Calculated properties

compound & case & method & remark & result \\
\hline
tetragonal BaTiO3 & titanium-site zirconium & HSE06 & the perfect host is probably unstable at 0 K; this charge state isn't settled & r_min(Zr–O), charge state q = +1 2.01 Å; Zr displacement from the ideal lattice site, charge state +1 0.08 Å; r_min(Zr–O), charge state q = 0 2.01 Å; Zr displacement from the ideal lattice site, charge state 0 0.07 Å \\
gas-phase ion-pair formation e⁻ + CrMe → Cr⁺ + CH3⁻ + e⁻ & - & B2GP-PLYP-D3(BJ)//ωB97X-D3(BJ) & not checked against measurements & reaction threshold energy from thermochemistry at 0 K 8.70 eV \\